| Formula | Functional | Remark | Result | measured |
|---|---|---|---|---|
| Er on Si(001) | r2SCAN with HSE06 band edges | 4f levels left out | electron barrier 0.03 eV; hole barrier 1.09 eV | Er on Si: Schottky barrier for electrons 0.39 eV (n-type; contact is a silicide of the listed metal), Schottky barrier for holes 0.68 eV (p-type) |
| InGaP2(110) covered by Ti2Cu3 | r2SCAN with HSE06 band edges | this method failed its lab check | electron barrier 0.84 eV; hole barrier 0.89 eV | - |
| RuAl(100)/Cs2TeBr6(100) interface | r2SCAN+rVV10 with HSE06 band edges | this method failed a lab check: a barrier's change between two metals on one substrate | electron barrier 0.78 eV; hole barrier 1.66 eV | - |
| SrSn(111)/Sr2Ge(001) interface | r2SCAN+rVV10 with HSE06 band edges | this method failed a lab check: a barrier's change between two metals on one substrate | electron barrier 0.37 eV; hole barrier 0.41 eV | - |
| amorphous Hf0.7Sm0.3O1.85/GaN interface | r2SCAN with hybrid band edges | a learned potential made the glass; this method failed a lab check: barrier for electrons; 4f levels left out | electron barrier 1.946 eV | - |
| Si(100) covered by Ta5Si3, with Se segregated at the interface | r2SCAN with HSE06 band edges | this method failed its lab check | electron barrier 0.37 eV; hole barrier 0.75 eV | - |
| 6H-SiC(000-1) covered by VCoSi | r2SCAN with HSE06 band edges | this method failed its lab check | electron barrier 1.06 eV; hole barrier 1.85 eV | - |
| ScRh3 on 6H-SiC(000-1) | r2SCAN with HSE06 band edges | this method failed its lab check | electron barrier 1.32 eV; hole barrier 1.59 eV | - |